With DFT-PBE, we obtain for a sheet of SnSe (-2% biaxial strain in its plane) (remark: doubtful: the k-points may have missed a band edge, or a crossing of bands) an electron affinity of 3.2 eV.
Calculations on Mo2SSe3 [#31] ((001)-plane biaxial strain: -0.8%) with r2SCAN+D3(BJ) (remark: doubtful) yield a mean electron mass of 0.56 m_e.
With SevenNet-0 (machine-learned potential), we obtain for O8Pb5Zn3 [#44] (remark: doubtful: it relaxed to a cell whose proportions differ from the given one's by over 8%) a lowest optical phonon at the zone centre (negative if imaginary) of 10.62 cm⁻¹.
With SevenNet-0 (machine-learned potential), we obtain for BiO6ScY2 [#146] a shear modulus (Hill average) of 47.70 GPa, a Young's modulus (Hill average) of 128.0 GPa, an elastic constant C11 of 226.1 GPa, an elastic constant C12 of 130.6 GPa, an elastic constant C13 of 98.92 GPa and an elastic constant C33 of 149.0 GPa.
With MACE-MPA-0 (machine-learned potential), we obtain for PdAg7 [Pmm2] (remark: without LO-TO splitting) a top optical phonon of 154 cm-1.
With DFT-PBE, we obtain for Al2BiLaO6 [#132] an energy of formation of -2.6 eV/atom.
Calculations on ScBN2 [P-6m2] with vdW-DF-C09 yield a density of states within about 0.2 eV of the Fermi level of 0.463 states/eV per atom and a mean Fermi velocity of 1.731 10⁵ m/s.
With PET-OMat-S (machine-learned potential), we obtain for a sheet of SnSc2Te4 (remark: without LO-TO splitting) a top optical phonon of 238 cm-1.
With DFT-HSE06, we obtain for pre-perovskite O3PbTi [#87] (+2% strain applied along the [001] axis) a computed band gap of 3.6 eV.
Calculations on Al2Au2KY [#8] with DFT-PBE yield an energy of formation of -0.3 eV/atom.
With DFT-PBEsol, we obtain for CNTaW [#156] a density of states within about 0.4 eV of the Fermi level of 0.280 states/eV per atom.
Calculations on WReS2Se2 [P-6m2] with optB88-vdW yield a density of states within about 0.2 eV of the Fermi level of 0.454 states/eV per atom, a shear modulus (Hill average) of 30.64 GPa, a Young's modulus (Hill average) of 76.15 GPa, an elastic constant C11 of 164.5 GPa, an elastic constant C12 of 21.66 GPa and an elastic constant C13 of 21.53 GPa.